DFT results

KSrPd$_{4}$ in F-43m
functional: DFT (r2SCAN)
plasma frequency: 3.54 eV
rms Fermi velocity: 4.61 ×10⁵ m/s
resistivity times mean free path: 18.9 ×10⁻¹⁶ Ω m²

Rh$_{6}$Sn$_{5}$B$_{2}$ in P-62m
functional: DFT (r2SCAN)
plasma frequency: 3.36 eV
rms Fermi velocity: 5.26 ×10⁵ m/s
resistivity times mean free path: 24.5 ×10⁻¹⁶ Ω m²
lowest plasma frequency: 3.25 eV
highest plasma frequency: 3.57 eV
resistivity times mean free path along best axis: 23.5 ×10⁻¹⁶ Ω m²

V$_{2}$MnFeIr$_{2}$Al$_{2}$ in P-4m2
functional: DFT (r2SCAN)
plasma frequency: 1.67 eV
rms Fermi velocity: 2.45 ×10⁵ m/s
resistivity times mean free path: 45.2 ×10⁻¹⁶ Ω m²
lowest plasma frequency: 1.60 eV
highest plasma frequency: 1.70 eV
resistivity times mean free path along best axis: 43.9 ×10⁻¹⁶ Ω m²

CuRu5Ta2B2 in P4/mbm
functional: DFT (r2SCAN)
plasma frequency: 3.33 eV
rms Fermi velocity: 2.93 ×10⁵ m/s
resistivity times mean free path: 14.5 ×10⁻¹⁶ Ω m²
lowest plasma frequency: 2.61 eV
highest plasma frequency: 4.43 eV
resistivity times mean free path along best axis: 8.22 ×10⁻¹⁶ Ω m²